Q: What does transition-state theory on ωB97M-V//r²SCAN+rVV10 give for the reaction O-[C3H9Si]* + Hf(NMe2)4 → O-Hf(NMe2)3* + [C3H9Si]NMe2 (Hf(NMe2)4 = tetrakis(dimethylamido)hafnium) at a full inhibitor layer of (dimethylamino)trimethylsilane (bound by SiMe3(NMe2) + H* → SiC3H9* + C2H7N; 3.0 per nm²), less one molecule per cell, on hydroxylated m-ZrO2(-111) with 4.5 bridging OH/nm² (1.33 nm² supercell, gas pressure 10 Pa) (remark: not checked against measurements; from a constrained structure, not a true saddle; with estimated vibrations)?
A: The log10 of the rate constant of the reaction from the adsorbed state in s⁻¹ (250 °C) is -5.4.

Q: What does HSE06 on r²SCAN+rVV10 geometries give for BiScO3 in the ilmenite (FeTiO3-type) structure (R-3 symmetry, under stress-free conditions) (remark: not checked against measurements; the ilmenite-type cell's phonons weren't tested)?
A: The calculated band gap is 4.05 eV.

Q: What does hybrid DFT (HSE06) give for C on N's site next to interstitial O in beta-Si3N4 in P63/m (charge +2, spin 1/2, on the N site with 3 Si at a mean 1.73 Å, about C1 symmetry, nucleus: Si with 4 N at 1.71 to 1.94 Å, 2.79 Å from the atom with the most spin) (remark: the isotropic part lacks core polarization)?
A: The principal ²⁹Si hyperfine value (smallest in size) is -52.1 MHz, the principal ²⁹Si hyperfine value (middle in size) is -52.5 MHz and the principal ²⁹Si hyperfine value (largest in size) is -66.0 MHz.

Task: estimate the binary-encounter-Bethe (BEB) theory on Hartree-Fock orbitals with an ωB97M-V threshold result for gaseous CH2=CMeCOOMe (name: methyl methacrylate) (remark: not checked against measurements).
Answer: total electron-impact ionization cross section at 70 eV 13.6 Å², total electron-impact ionization cross section at 100 eV 13.6 Å², total electron-impact ionization cross section at 200 eV 11.2 Å², total electron-impact ionization cross section at 500 eV 6.79 Å² and total electron-impact ionization cross section at 1000 eV 4.17 Å²

Q: What does r²SCAN+rVV10 give for BF3 adsorbed at the bare (110) facet of RuAl (not dissociated, surface concentration 1.00E14 cm-2)?
A: The deformation energy of the surface is 0.06 eV, the deformation energy of the adsorbate is 1.68 eV, the interaction energy of the deformed adsorbate and surface is -2.15 eV, the nonlocal dispersion term of the adsorption energy is -0.25 eV, the zero-point energy change on adsorption is -0.03 eV and the highest harmonic wavenumber of the adsorbate is 1123 cm-1.

Task: estimate the RPBE-D3//r²SCAN+rVV10 result for trisilylamine adsorbed on hydroxylated bixbyite Y2O3(111), with 3.1 bridging OH per nm² (not dissociated, surface concentration 0.52E14 cm-2) (remark: not checked against measurements).
Answer: adsorption energy (negative if bound) -1.15 eV

Q: What does r²SCAN+rVV10 on rev-vdW-DF2 geometries give for an ordered monolayer of the phosphonic acid C12H11O3P (R-PO(OH)2 → RPO3H* + ½ H2, R = biphenyl-4-yl) on bare Mo(110) (4.09 molecules per nm², 2 per cell) (remark: this kind of calculation missed its lab check; such changes were mostly too negative)?
A: The change in work function on coating is -2.60 eV.

Task: estimate the r²SCAN+rVV10 result for wurtzite GaN doped with 8.33% Gd on the cation sites ((0001) epitaxial film, +2% biaxial strain, alloy modeled by one Ga44Gd4N48 SQS) (remark: this method missed its lab check).
Answer: optical permittivity perpendicular to c 5.82 and optical permittivity along c 5.83

Q: What does r²SCAN+rVV10 give for a surface Cu atom (bonded to 9 Cu, and to I of the adsorbate; level with the adsorbate-free surface's top heavy atom; one of 9 alike) beside reacted SiI4 (split into ISi (on Cu) and 3 × I (on Cu)) on adsorbate-free Cu(111) (surface concentration Γ = 1.14 nm⁻²) (remark: other products may be lower)?
A: The shortest bond length Cu-Cu is 2.48 Å, the longest bond length Cu-Cu is 2.54 Å and the bond length Cu-I (to the adsorbate) is 2.66 Å.

Task: estimate the DFT (r2SCAN) result for a Ga atom (with a share of the trapped electrons; neighbours O at 1.84, 1.90 and 1.99 Å; nearest metal Zn at 2.51 Å; 1.69 Å from the defect) at an O vacancy (charge 0; the missing O was bonded to 1 In, 1 Ga and 2 Zn; nearest metals Ga at 1.7 Å, Zn at 1.8 Å, Zn at 2.3 Å, In at 2.4 Å and Zn at 3.2 Å) in amorphous InGaZnO4 (remark: a learned potential made the glass).
Answer: gain of s electrons in the atom's sphere (relative to the same atom without the defect) 0.12

Task: estimate the DD-r²SCAN result for Mg on Hf's site in monoclinic HfO2 in P21/c (net spin 1 μB at charge +1 and 0 μB at charge 0) (remark: the same atoms are lower as another defect; the host also self-traps holes; from an extrapolated curve; such barriers missed their lab check, and real ones can be far lower).
Answer: classical capture barrier from the configuration-coordinate curves (hole capture at charge 0) 0.00 eV and Marcus capture barrier (hole capture at charge 0) 0.01 eV

Q: What does harmonic transition-state theory on rev-vdW-DF2 give for the surface reaction Ti(HBr)(NH)_ads → Ti(NH)_ads + HBr_ads at the N/Ti-terminated (100) surface of TiN (remark: this method missed its lab check on barriers; freeing the products takes more than this barrier; a reactant or product has no intact minimum)?
A: The log10 of the forward rate constant in s⁻¹ (200 °C) is 8.8, the log10 of the forward rate constant in s⁻¹ (300 °C) is 9.6 and the log10 of the forward rate constant in s⁻¹ (400 °C) is 10.2.